{"formula": "gaseous Sc(hfac)3", "case": "hfac: hexafluoroacetylacetonato", "xc": "PBE0-D3(BJ)", "permanent electric dipole moment [D]": 0.01, "E_HOMO [eV]": -8.34, "calculated HOMO-LUMO separation [eV]": 4.77, "E_ZPE [kJ mol⁻¹]": 531.1, "S°(298 K) [J/(mol K)]": 959, "harmonic vibrational frequency of the most intense IR band [cm-1]": 1699}
{"formula": "low-density a-InGaZnO4 model with ρ = 5.53 g·cm⁻³", "case": "Ga atom (bonded to 4 O; 2.66 Å from the defect) at an O vacancy holding one H (charge +1; as H on metal; the missing O was bonded to 1 In, 1 Ga and 1 Zn; nearest metals Zn at 1.9 Å, In at 2.1 Å, Ga at 2.7 Å, Zn at 3.4 Å and Zn at 3.4 Å)", "xc": "r2SCAN", "remark": "not checked against measurements; a learned potential made the glass; includes a lasting rearrangement of the glass; without the cell's charged background, about 0.2 eV higher per unit of positive charge; with the core hole its sign may differ", "ΔE_B(Ga 1s, initial state) with respect to the pristine-film Ga average [eV]": 0.28, "initial-state gallium 1s core-electron binding energy minus that of the same atom without the defect [eV]": 0.23}
{"formula": "pristine Ru(0001)", "case": "reaction Ru(chd)(CO)3 → Ru(chd)(CO)2* + CO* (Ru(chd)(CO)3 = tricarbonyl(1,3-cyclohexadiene)ruthenium) at a full inhibitor layer of trimethoxy(propyl)silane (bound by Si(nPr)(OMe)3 → SiC6H15O3* + ½ H2; 1.9 per nm²), 1.57 nm² periodic slab, gas held at 10 Pa", "xc": "transition-state theory on rev-vdW-DF2//r²SCAN+rVV10", "remark": "not checked against measurements; from a constrained structure, not a true saddle; the inhibitors move aside, over an unknown barrier; the rate leaves out the wait in a deeper state, so may be far too fast; the top may be a constrained point on the way into the layer; with estimated vibrations", "Arrhenius parameter E_a for the rate constant from the adsorbed state at 250 °C [eV]": 1.56, "log10 of the surface reaction rate constant relative to the adsorbed state, k in s⁻¹, T = 250 °C": -2.9, "common logarithm of the rate coefficient for the reverse process (per second) at 250 °C": -13.9, "log10 of the probability of reaction per gas-surface collision at 250 °C": -16.5}
{"formula": "NiW2B2", "sg": "Immm, orthorhombic", "case": "relaxed using the r2SCAN functional, a the shortest axis and c the longest", "xc": "r²SCAN + spin-orbit coupling", "ρ₀λ product along a (constant mean free path approximation) [×10⁻¹⁶ Ω m²]": 27.2, "(ρ₀λ)_b, constant mean free path [×10⁻¹⁶ Ω m²]": 28.3, "product of bulk resistivity and electron mean free path for current along c, with constant mean free path [×10⁻¹⁶ Ω m²]": 35.2, "product of bulk resistivity and electron mean free path ρ_0λ (constant λ, conductivity averaged over directions) [×10⁻¹⁶ Ω m²]": 29.8}
{"formula": "C15 YAl2", "case": "DFT-r2SCAN optimised crystal structure", "xc": "LAK + Boltzmann transport with a constant relaxation time", "remark": "the same calculation in r2SCAN missed its lab check on Hall coefficients for a constant mean free path", "ordinary Hall coefficient R_0 in the weak-field limit at 295 K (negative for electron-like carriers) [×10⁻¹⁰ m³/C]": 2.68}
{"formula": "baddeleyite (ZrO2)", "case": "Te atom occupying an O lattice site, lowest formation energy configuration for each q", "xc": "HSE06", "remark": "not checked against measurements", "P_min (q = 0), lowest principal value of the elastic dipole tensor P_ij (P > 0 for expansion) [eV]": 5.4, "second-largest principal component of the elastic dipole tensor for charge state 0 (positive if the defect expands the lattice) [eV]": 18.0, "largest principal value of the elastic dipole tensor in charge state 0 (positive for lattice expansion) [eV]": 40.0}
{"formula": "bixbyite In2O3", "sg": "Ia-3, cubic", "case": "N interstitial, charge 0, spin 1/2, about C1 symmetry, nucleus: O with 4 In at 2.13 to 2.24 Å, 2.88 Å from the atom with the most spin", "xc": "PBEsol on HSE06 geometries", "Fermi contact hyperfine coupling a_iso of ¹⁷O [MHz]": -5.22, "¹⁷O anisotropic HFCC A_aniso (A∥ = A_iso + 2A_aniso) [MHz]": -3.65, "eQV_zz/h at the ¹⁷O nucleus [MHz]": 1.53, "net spin within the atom's Voronoi cell [electrons]": 0.021}
{"formula": "In-Ga-Zn oxide (amorphous, 1:3:6 metal atomic ratio)", "case": "O atom (bonded to 1 In, 1 Ga and 2 Zn at 2.01 to 2.26 Å), defect-free, melt-quenched sample 2", "xc": "HSE06 on r²SCAN geometries", "remark": "such values missed their lab check; a learned potential made the glass", "¹⁷O quadrupole coupling C_Q (eQV_zz/h) [MHz]": 2.50}
{"formula": "HCl adsorption on Si(100)-2×1 with a single Cl on each atom of every dimer", "case": "molecular adsorbate, areal density 0.85 nm⁻²", "xc": "ωB97M-V//r²SCAN+rVV10", "remark": "not checked against measurements", "E_ad (negative values indicate attraction to the surface) [eV]": -0.16}
{"formula": "In-Ga-Zn oxide (amorphous, 2:1:1 metal atomic ratio)", "case": "Zn atom (bonded to 6 O; to 4 O without the defect; 3.81 Å from the defect) at an O vacancy holding one H (charge +1; as H on metal; the missing O was bonded to 3 In and 1 Zn; nearest metals Zn at 1.9 Å, In at 2.2 Å, In at 2.4 Å, In at 2.6 Å and In at 3.5 Å)", "xc": "HSE06 on r²SCAN geometries", "remark": "such values missed their lab check; a learned potential made the glass", "C_Q(⁶⁷Zn) [MHz]": 16.7}
{"formula": "pristine Mo(110) surface", "case": "etch step HF(g) → F (on 3 Mo) + H (on 3 Mo) (HF breaking its H-F bond), 1.12 nm² supercell", "xc": "r²SCAN+rVV10", "zero-point vibrational energy correction to the barrier from the adsorbed state [eV]": -0.13, "zero-point vibrational energy correction to the TS energy, with separated reactants as the zero of energy [eV]": -0.11, "zero-point vibrational energy correction to the adsorption energy before reaction [eV]": 0.02, "ΔE_ZPE for the reaction, from isolated reactants to product [eV]": -0.03}
{"formula": "clean tantalum (110) surface", "case": "ordered monolayer of the phosphonic acid C18H39O3P (R-PO(OH)2 → RPO3H* + ½ H2, R = octadecyl), coverage 5.21 molecules nm⁻², 2 per surface cell", "xc": "r²SCAN+rVV10 on rev-vdW-DF2 geometries", "remark": "this kind of calculation missed its lab check; such changes were mostly too negative", "change in work function after coating (Δφ) [eV]": -3.09}
{"formula": "GaP", "sg": "F-43m, cubic", "case": "Al substituting for Ga at an intrinsic stacking fault (ISF) on (111), charge state 0, relative to its bulk site", "xc": "HSE06 on r²SCAN geometries (VASP)", "remark": "not checked against measurements", "relative energy of the site with local hexagonal stacking 0.4 Å from the fault midplane on the cation-face side [eV]": -0.008, "relative energy of the site in a hexagonally stacked layer 2.8 Å from the fault centre towards the anion-terminated face [eV]": -0.002}
{"formula": "a-HfO2 with an OH site density of 6.7 sites/nm²", "case": "reaction O-H* + HfCl4 → O-HfCl3* + HCl at a full inhibitor layer of butylamine (bound by BuNH2 + OH* → C4H10N* + H2O; 4.2 per nm²), 1.19 nm² periodic slab, gas held at 10 Pa", "xc": "transition-state theory on HSE06-D3(BJ)//r²SCAN+rVV10", "remark": "not checked against measurements; from a constrained structure, not a true saddle; one patch of a glass that a learned potential made; the top may be a constrained point on the way into the layer; with estimated vibrations", "log10 of the surface reaction rate constant relative to the adsorbed state, k in s⁻¹, T = 250 °C": 9.0}
{"formula": "(101) surface of α-cristobalite SiO2 with a single-silanol density of 4.9 nm⁻²", "case": "etch step (*NH)2(*O)SiF + H2O(g) → (*NH)2SiF(OH) + *OH (H2O breaking the Si-O back bond; NH in place of two of the site's O neighbours), cell area 1.63 nm²", "xc": "transition-state theory on RPBE//r²SCAN+rVV10", "remark": "r2SCAN+rVV10 missed its lab check on barriers", "log10 reaction rate (s⁻¹ per free site, from gas, 1 Torr, 25 °C)": -27.0, "log10 reaction rate (s⁻¹ per free site, from gas, 1 Torr, 250 °C)": -14.7, "log10 reaction rate (s⁻¹ per free site, from gas, 1 Torr, 600 °C)": -8.0, "log10(k/s⁻¹) for barrier crossing from the adsorbed state at 25 °C": -21.4, "log10(k/s⁻¹) for barrier crossing from the adsorbed state at 250 °C": -7.1, "log10(k/s⁻¹) for barrier crossing from the adsorbed state at 600 °C": 0.5}
{"formula": "Pd4Nb5P4", "sg": "I4/m, tetragonal", "case": "DFT-r2SCAN optimised crystal structure", "xc": "LAK", "v_F (Fermi-surface average) [×10⁵ m/s]": 3.31}